Within r2SCAN+SOC, a substitutional Zn impurity at the Sn site in hexagonal SnNiNb (P6_3/mmc) (1 in 12) is found to have a DOS near E_F (about ±0.4 eV) of 0.744 states/eV per atom.
The (10-10) surface of hexagonal Fe3CrNb2 (P6_3/mmc) (12.5 Å film) was studied in PBEsol, where its DOS near E_F (about ±0.2 eV) equals 1.460 states/eV per atom, its spin polarization near E_F equals -11.65 % and its max. atomic spin moment m_s equals 1.883 μ_B.